| Formula | Symmetry | System | Functional | Remark | Formation energy [eV] |
|---|---|---|---|---|---|
| TiSn₃S₆Se₂ | R3̄m | neutral vacant sulfur site, 24-atom simulation cell, with respect to the elemental phases | DFT (LDA) | doubtful: it includes the strain energy of another functional's geometry | 1.04 |
| Sr3Fe2SnO9 | P-3 | neutral O vacancy (next to 2 Fe), 45-atom cell, from the pure elements | DFT-r2SCAN | - | 1.00 |